According to r2SCAN with spin-orbit coupling, by independent particles and with the shift to HSE06's gap, where absorption reaches 1 per μm, HgCd2Se2S (space group Imm2) (gap: HSE06, wavelength: 589, thickness: 500) has an optical absorption edge (taken at α = 1 μm⁻¹, SOC included) of 1.14 eV. At the r2SCAN with spin-orbit coupling, by independent particles and with the shift to G0W0's gap, where absorption reaches 1 per μm level, Mg3Nb6O11 (space group No. 164) (gap: G0W0, wavelength: 589, thickness: 500) (remark: by direct transitions alone, 0.48 eV above the indirect gap) shows an optical absorption edge (taken at α = 1 μm⁻¹, SOC included) of 1.65 eV. At the r2SCAN with spin-orbit coupling, by independent particles and with the shift to G0W0's gap, where absorption reaches 1 per μm level, Cd2Zn2TeSe3 (space group No. 5) (gap: G0W0, wavelength: 589, thickness: 500) shows an optical absorption edge (taken at α = 1 μm⁻¹, SOC included) of 1.84 eV.